Relaxed structures from a DFT study of CCHCHCHCHC adsorbed on Si/Ti-terminated C54-TiSi2(131) (axes a < b < c)

They can include metastable forms and reference structures, such as a clean host or a free molecule. Learned potentials proposed many of the starting structures, and made any amorphous part.

A slab (C6H4Si48Ti24), relaxed in rev-vdW-DF2 with the first 36 atoms held:
82
Lattice="11.2998 0 0 -0.3276 9.7828 0 0 0 25" pbc="T T F"
Ti 2.534 0.134 6.02
Si -0.004 1.211 6
Si 8.731 2.317 6.04
Ti 6.192 3.394 6.02
Si 3.653 4.472 6
Si 1.088 5.578 6.04
Ti 9.849 6.655 6.02
Si 7.311 7.733 6
Si 4.746 8.839 6.04
Si 6.667 0.95 6.575
Si 4.103 2.057 6.615
Ti 1.564 3.134 6.596
Si 10.325 4.211 6.575
Si 7.76 5.317 6.615
Ti 5.221 6.395 6.596
Si 2.682 7.472 6.575
Si 0.117 8.578 6.615
Ti 8.879 9.656 6.596
Si 4.083 0.167 8.302
Si 1.518 1.274 8.342
Ti 10.279 2.351 8.322
Si 7.74 3.428 8.302
Si 5.175 4.535 8.342
Ti 2.636 5.612 8.322
Si 0.098 6.689 8.302
Si 8.832 7.796 8.342
Ti 6.294 8.873 8.322
Si 8.189 1.013 8.918
Ti 5.651 2.09 8.898
Si 3.112 3.168 8.878
Si 0.547 4.274 8.918
Ti 9.308 5.351 8.898
Si 6.769 6.428 8.878
Si 4.204 7.535 8.918
Ti 1.666 8.612 8.898
Si 10.427 9.69 8.878
Si 0.516 2.388 10.619
Si 4.162 5.652 10.614
Si 5.598 0.251 10.67
Ti 3.051 1.321 10.681
Si 9.255 3.516 10.681
Ti 6.695 4.593 10.682
Si 1.601 6.762 10.663
Ti 10.351 7.844 10.653
Si 7.828 8.914 10.654
Si 3.206 8.65 11.148
Ti 9.739 1.048 11.205
Si 7.221 2.152 11.176
Ti 2.073 4.286 11.234
Si 10.874 5.404 11.191
Si 8.29 6.497 11.218
Ti 5.745 7.566 11.249
Si 0.938 0.008 11.256
Si 4.593 3.275 11.271
Si 4.654 1.29 12.849
Si 0.62 7.82 12.808
Ti 7.132 0.322 12.934
Ti 10.8 3.526 12.88
Si 8.318 4.566 12.942
Si 9.358 8.981 12.948
Si 1.997 2.443 12.992
Si 5.648 5.714 12.951
Ti 3.092 6.842 12.992
Ti 9.857 6.522 13.449
Si -0.033 1.063 13.489
Si 8.748 2.145 13.492
Ti 6.191 3.263 13.459
Si 3.634 4.293 13.479
Si 1.049 5.386 13.525
Si 4.81 8.587 13.451
Ti 2.233 9.711 13.503
Si 7.38 7.496 13.604
C 3.327 8.098 14.548
C 6.305 8.672 14.581
C 3.083 9.014 15.602
C 6.392 9.621 15.603
H 7.705 0.083 16.022
H 2.105 8.901 16.105
C 4.242 0.213 16.23
C 5.617 0.483 16.236
H 3.68 0.847 16.925
H 5.903 1.282 16.929

A slab (C6H4Si48Ti24), relaxed in rev-vdW-DF2 with the first 36 atoms held:
82
Lattice="11.2998 0 0 -0.3276 9.7828 0 0 0 25" pbc="T T F"
Ti 2.534 0.134 6.02
Si -0.004 1.211 6
Si 8.731 2.317 6.04
Ti 6.192 3.394 6.02
Si 3.653 4.472 6
Si 1.088 5.578 6.04
Ti 9.849 6.655 6.02
Si 7.311 7.733 6
Si 4.746 8.839 6.04
Si 6.667 0.95 6.575
Si 4.103 2.057 6.615
Ti 1.564 3.134 6.596
Si 10.325 4.211 6.575
Si 7.76 5.317 6.615
Ti 5.221 6.395 6.596
Si 2.682 7.472 6.575
Si 0.117 8.578 6.615
Ti 8.879 9.656 6.596
Si 4.083 0.167 8.302
Si 1.518 1.274 8.342
Ti 10.279 2.351 8.322
Si 7.74 3.428 8.302
Si 5.175 4.535 8.342
Ti 2.636 5.612 8.322
Si 0.098 6.689 8.302
Si 8.832 7.796 8.342
Ti 6.294 8.873 8.322
Si 8.189 1.013 8.918
Ti 5.651 2.09 8.898
Si 3.112 3.168 8.878
Si 0.547 4.274 8.918
Ti 9.308 5.351 8.898
Si 6.769 6.428 8.878
Si 4.204 7.535 8.918
Ti 1.666 8.612 8.898
Si 10.427 9.69 8.878
Si 0.517 2.398 10.611
Si 4.169 5.631 10.603
Si 1.633 6.744 10.615
Si 7.815 8.918 10.598
Si 5.593 0.256 10.681
Ti 3.065 1.323 10.658
Si 9.239 3.518 10.681
Ti 6.698 4.589 10.656
Ti 10.371 7.851 10.722
Si 3.253 8.65 11.136
Si 0.967 0.024 11.233
Ti 9.723 1.045 11.247
Si 7.211 2.153 11.183
Si 10.869 5.387 11.209
Ti 5.734 7.562 11.195
Si 4.601 3.265 11.294
Ti 2.062 4.311 11.306
Si 8.241 6.528 11.268
Si 8.263 4.569 12.847
Ti 3.168 6.788 12.846
Si 0.736 7.822 12.85
Ti 7.123 0.273 12.873
Si 4.708 1.294 12.9
Si 2.003 2.396 12.95
Si 9.132 8.93 12.862
Ti 10.8 3.525 12.997
Si 5.625 5.721 12.963
Ti 2.243 9.751 13.431
Si 8.665 2.15 13.516
Ti 6.199 3.258 13.468
Si 3.686 4.283 13.52
Si 7.152 7.577 13.53
Si 4.745 8.626 13.514
Si 11.242 0.961 13.602
Si 1.206 5.458 13.611
Ti 9.83 6.517 13.586
C 0.527 9.223 14.41
C 11.047 4.934 14.547
C -0.014 8.083 15.093
H 0.743 7.361 15.436
C 10.069 5.245 15.539
C 9.96 7.808 15.528
H 9.27 8.637 15.707
H 9.468 4.399 15.903
C 9.541 6.501 15.926
H 8.594 6.449 16.47

A slab (C6H4Si48Ti24), relaxed in rev-vdW-DF2 with the first 36 atoms held:
82
Lattice="11.2998 0 0 -0.3276 9.7828 0 0 0 25" pbc="T T F"
Ti 2.534 0.134 6.02
Si -0.004 1.211 6
Si 8.731 2.317 6.04
Ti 6.192 3.394 6.02
Si 3.653 4.472 6
Si 1.088 5.578 6.04
Ti 9.849 6.655 6.02
Si 7.311 7.733 6
Si 4.746 8.839 6.04
Si 6.667 0.95 6.575
Si 4.103 2.057 6.615
Ti 1.564 3.134 6.596
Si 10.325 4.211 6.575
Si 7.76 5.317 6.615
Ti 5.221 6.395 6.596
Si 2.682 7.472 6.575
Si 0.117 8.578 6.615
Ti 8.879 9.656 6.596
Si 4.083 0.167 8.302
Si 1.518 1.274 8.342
Ti 10.279 2.351 8.322
Si 7.74 3.428 8.302
Si 5.175 4.535 8.342
Ti 2.636 5.612 8.322
Si 0.098 6.689 8.302
Si 8.832 7.796 8.342
Ti 6.294 8.873 8.322
Si 8.189 1.013 8.918
Ti 5.651 2.09 8.898
Si 3.112 3.168 8.878
Si 0.547 4.274 8.918
Ti 9.308 5.351 8.898
Si 6.769 6.428 8.878
Si 4.204 7.535 8.918
Ti 1.666 8.612 8.898
Si 10.427 9.69 8.878
Si 4.139 5.64 10.543
Si 0.526 2.394 10.618
Si 9.281 3.495 10.622
Si 7.839 8.909 10.646
Si 5.599 0.259 10.711
Ti 3.06 1.321 10.673
Ti 6.691 4.559 10.677
Si 1.602 6.793 10.692
Ti 10.376 7.858 10.661
Ti 9.73 1.075 11.212
Si 7.23 2.106 11.213
Ti 2.076 4.314 11.233
Si 10.884 5.416 11.167
Si 8.303 6.496 11.212
Si 3.244 8.672 11.194
Si 0.972 0.003 11.268
Si 4.593 3.243 11.298
Ti 5.74 7.548 11.263
Si 1.996 2.439 12.941
Ti 10.783 3.56 12.874
Si 8.354 4.564 12.899
Si 5.379 5.546 12.853
Ti 3.124 6.785 12.876
Si 9.53 9.076 12.899
Ti 7.196 0.173 12.976
Si 4.721 1.288 13.016
Si 0.687 7.832 12.975
Si 7.166 7.187 13.319
Ti 6.247 3.309 13.433
Ti 2.556 0.01 13.451
Si 8.717 2.135 13.52
Si 1.041 5.43 13.502
Ti 9.846 6.555 13.494
Si 4.664 8.675 13.545
Si 11.259 1.155 13.587
Si 3.458 4.311 13.635
C 6.945 5.406 14.117
C 8.446 8.196 14.163
C 9.151 7.832 15.373
C 7.015 5.244 15.559
H 9.958 8.512 15.676
H 6.229 4.647 16.05
C 9.057 6.677 16.162
C 8.029 5.687 16.37
H 9.829 6.644 16.939
H 8.058 5.251 17.375

A slab (C6H4Si48Ti24), relaxed in rev-vdW-DF2 with the first 36 atoms held:
82
Lattice="11.2998 0 0 -0.3276 9.7828 0 0 0 25" pbc="T T F"
Ti 2.534 0.134 6.02
Si -0.004 1.211 6
Si 8.731 2.317 6.04
Ti 6.192 3.394 6.02
Si 3.653 4.472 6
Si 1.088 5.578 6.04
Ti 9.849 6.655 6.02
Si 7.311 7.733 6
Si 4.746 8.839 6.04
Si 6.667 0.95 6.575
Si 4.103 2.057 6.615
Ti 1.564 3.134 6.596
Si 10.325 4.211 6.575
Si 7.76 5.317 6.615
Ti 5.221 6.395 6.596
Si 2.682 7.472 6.575
Si 0.117 8.578 6.615
Ti 8.879 9.656 6.596
Si 4.083 0.167 8.302
Si 1.518 1.274 8.342
Ti 10.279 2.351 8.322
Si 7.74 3.428 8.302
Si 5.175 4.535 8.342
Ti 2.636 5.612 8.322
Si 0.098 6.689 8.302
Si 8.832 7.796 8.342
Ti 6.294 8.873 8.322
Si 8.189 1.013 8.918
Ti 5.651 2.09 8.898
Si 3.112 3.168 8.878
Si 0.547 4.274 8.918
Ti 9.308 5.351 8.898
Si 6.769 6.428 8.878
Si 4.204 7.535 8.918
Ti 1.666 8.612 8.898
Si 10.427 9.69 8.878
Si 5.629 0.231 10.619
Si 0.49 2.39 10.566
Si 4.167 5.656 10.631
Si 7.841 8.908 10.608
Ti 3.052 1.319 10.696
Si 9.24 3.514 10.672
Ti 6.717 4.582 10.651
Si 1.606 6.79 10.716
Ti 10.362 7.849 10.693
Ti 9.724 1.048 11.23
Si 7.226 2.138 11.174
Si 4.665 3.23 11.169
Si 10.85 5.401 11.154
Si 3.24 8.658 11.211
Si 0.939 0.001 11.287
Ti 2.064 4.31 11.255
Si 8.247 6.533 11.28
Ti 5.742 7.587 11.252
Si 1.77 2.353 12.781
Ti 7.141 0.268 12.854
Si 4.684 1.276 12.928
Ti 10.765 3.535 12.879
Si 8.332 4.565 12.877
Si 5.676 5.687 12.916
Ti 3.18 6.794 12.981
Si 0.691 7.833 12.951
Si 9.268 8.972 12.958
Si 3.468 4.096 13.41
Ti 9.842 6.529 13.439
Ti 2.536 0.029 13.463
Si 8.695 2.131 13.51
Ti 6.178 3.266 13.505
Si 7.278 7.58 13.516
Si 11.178 1.025 13.584
Si 0.995 5.431 13.646
Si 4.753 8.691 13.583
C 4.224 2.588 14.268
C 2.613 5.263 14.585
C 4.97 2.835 15.457
C 3.322 5.84 15.647
H 5.51 1.987 15.904
H 2.924 6.734 16.145
C 5.163 4.072 16.157
C 4.515 5.321 16.226
H 5.979 3.995 16.885
H 4.981 5.999 16.948

A slab (C6H4Si48Ti24), relaxed in rev-vdW-DF2 with the first 36 atoms held:
82
Lattice="11.2998 0 0 -0.3276 9.7828 0 0 0 25" pbc="T T F"
Ti 2.534 0.134 6.02
Si -0.004 1.211 6
Si 8.731 2.317 6.04
Ti 6.192 3.394 6.02
Si 3.653 4.472 6
Si 1.088 5.578 6.04
Ti 9.849 6.655 6.02
Si 7.311 7.733 6
Si 4.746 8.839 6.04
Si 6.667 0.95 6.575
Si 4.103 2.057 6.615
Ti 1.564 3.134 6.596
Si 10.325 4.211 6.575
Si 7.76 5.317 6.615
Ti 5.221 6.395 6.596
Si 2.682 7.472 6.575
Si 0.117 8.578 6.615
Ti 8.879 9.656 6.596
Si 4.083 0.167 8.302
Si 1.518 1.274 8.342
Ti 10.279 2.351 8.322
Si 7.74 3.428 8.302
Si 5.175 4.535 8.342
Ti 2.636 5.612 8.322
Si 0.098 6.689 8.302
Si 8.832 7.796 8.342
Ti 6.294 8.873 8.322
Si 8.189 1.013 8.918
Ti 5.651 2.09 8.898
Si 3.112 3.168 8.878
Si 0.547 4.274 8.918
Ti 9.308 5.351 8.898
Si 6.769 6.428 8.878
Si 4.204 7.535 8.918
Ti 1.666 8.612 8.898
Si 10.427 9.69 8.878
Si 0.516 2.381 10.637
Si 9.285 3.47 10.64
Si 4.175 5.644 10.616
Ti 10.377 7.843 10.643
Si 7.804 8.955 10.595
Si 5.571 0.27 10.688
Ti 3.037 1.336 10.698
Ti 6.691 4.579 10.652
Si 1.613 6.777 10.675
Ti 9.721 1.032 11.222
Si 7.223 2.122 11.197
Ti 2.083 4.302 11.248
Si 10.878 5.403 11.199
Si 8.227 6.626 11.213
Ti 5.729 7.581 11.2
Si 3.227 8.683 11.188
Si 4.605 3.266 11.335
Si 0.612 9.774 11.29
Si 8.332 4.66 12.561
Ti 7.117 0.21 12.874
Ti 3.178 6.805 12.858
Si 0.671 7.809 12.93
Si 9.29 8.929 12.915
Si 4.698 1.281 12.953
Si 1.978 2.447 12.984
Si 5.648 5.748 13.002
Ti 10.669 3.582 13.061
Ti 2.541 0.005 13.467
Ti 6.353 3.283 13.478
Si 1.282 5.351 13.509
Ti 9.834 6.482 13.524
Si 7.266 7.527 13.516
Si 4.757 8.616 13.548
Si 11.262 0.993 13.558
Si 3.709 4.322 13.562
Si 8.886 1.727 13.718
C 8.464 3.531 14.053
C 11.105 4.96 14.543
C 7.904 4 15.306
C 10.65 5.837 15.553
H 7.187 3.325 15.827
C 8.167 5.176 15.986
C 9.301 6.046 15.962
H 0.057 6.546 16.008
H 9.182 6.918 16.612
H 7.416 5.461 16.733
